- In3YN4 (space group Pm-3m, no. 221): MS2 near-Fermi-level density of states (DOS, window half-width ≈ 0.2 eV) 0.085 states/eV per atom
- TiHfSi4 (space group F222, no. 22), -2.4% biaxial strain in the (001) plane: r²SCAN near-Fermi-level density of states (DOS, window half-width ≈ 0.2 eV) 0.317 states/eV per atom, average of the two in-plane principal stresses (tension taken as positive) -9.257 GPa